First-principles data

Ge₂Te₃ (space group P3̄1m, no. 162); r²SCAN+rVV10; elastic constant C11: 76.3 GPa; elastic constant C12: 31.6 GPa; elastic constant C13: 15.0 GPa; elastic constant C33: 37.3 GPa; elastic constant C44: 7.3 GPa; elastic constant C15: 4.5 GPa